Calculated properties

## Pt$_{2}$GdB$_{2}$C (#139), $\mathrm{H_{i}}$ defect
r2SCAN meta-GGA results
binding energy of a single interstitial H atom: -1.18 eV
change in cell volume induced by one extra hydrogen atom: 2.8 Å³
ΔM$_{tot}$ of the cell on adding one H atom: 0.01 Bohr magnetons

## Cu3Au-type InPt$_{3}$, $\mathrm{H_{i}}$ defect
r2SCAN meta-GGA results
binding energy of a single interstitial H atom: -0.18 eV
change in cell volume induced by one extra hydrogen atom: 3.5 Å³
ΔM$_{tot}$ of the cell on adding one H atom: 0.00 Bohr magnetons